{"compound": "a-InGaZnO₄", "system": "reaction In-O + H2O → In-OH + H-O of one molecule with one In-O bond, at one 2.12 Å bond picked for a low transition state, with the attacked In bonded to 6 O, and the leaving O to 1 Zn and 2 In at angles of 116° and 138° to the bond", "method": "rev-vdW-DF2 on r2SCAN+rVV10 geometries", "remark": "not checked against measurements; a learned potential made the glass; other bonds change too; the search is unsure in glasses with a metal", "energy of the pre-reaction complex relative to the gas-phase molecule and the bare glass [eV]": 0.00}
{"compound": "low quartz (silicon dioxide)", "system": "P atom occupying a Si lattice site, charge 0, spin 1/2, about C2 symmetry, nucleus: O with 2 Si at 1.61 to 1.62 Å, 4.09 Å from the atom with the most spin, mean of 2 alike", "method": "PBEsol on HSE06 geometries", "remark": "this charge is never the stable one", "isotropic hyperfine parameter a for ¹⁷O [MHz]": -6.29, "b(¹⁷O) in A∥ = a + 2b [MHz]": -2.06, "¹⁷O nuclear quadrupole coupling e²Qq/h [MHz]": -4.77, "spin density integrated over the atom's Voronoi cell [electrons]": 0.013}